Calculated properties

Crystal, System, Theory, Remark, Result
gaseous As(OH)3, name: trihydroxyarsine, G0W0@ωB97X-D3(BJ)//ωB97X-D3(BJ), not checked against measurements, "binding energy of the occupied level numbered 10 from the HOMO, degenerate sets counted once 20.8 eV; binding energy of the occupied level numbered 11 from the HOMO, degenerate sets counted once 31.1 eV; binding energy of the occupied level numbered 12 from the HOMO, degenerate sets counted once 32.3 eV"
gaseous SiF(OSiH3), name: fluoro(siloxo)silicon, G0W0@ωB97X-D3(BJ)//ωB97X-D3(BJ), not checked against measurements, "binding energy of the occupied level numbered 10 from the HOMO, degenerate sets counted once 31.3 eV; binding energy of the occupied level numbered 11 from the HOMO, degenerate sets counted once 36.9 eV"